First-principles data

DFT (PBEsol) gives La2MnO4 (I4/mmm) (remark: not the ground state) a lowest optical phonon at the zone centre (negative if imaginary) of 123.7 cm⁻¹.

r2SCAN+rVV10 gives AuF$_{6}$Fe (R$\bar{3}$) (biaxial ε$_{∥}$ = +1.6%, (10$\bar{1}$0) plane) a net moment of 0.38 μB/atom.